DFT results

r2SCAN, from the optical spectrum gives Hg7In in Fm-3m, #225 an intraband plasma frequency of 5.07 eV.